With rev-vdW-DF2 with spin-orbit coupling, we obtain for the bilayer of one GaSe-type InS layer on one polar α-In2Se3-type Ga2Se3 layer (1×1 on 1×1 cells, the polar layer strained to fit, the polar layer's dipole towards GaSe-type InS, which lies on its fourfold side) (remark: not checked against measurements) an E_VBM − E_vac(top) at 0.33 of the way from Γ to M of -5.317 eV, a fraction of the VBM probability density in layer 1 from the bottom of 100 %, a fraction of the VBM probability density in layer 2 from the bottom of 0.00 %, a vacuum-aligned CBM at the Gamma point (top-side vacuum reference) of -4.918 eV, a CBM weight on layer 1 from the bottom of 32 % and a CBM weight on layer 2 from the bottom of 68 %.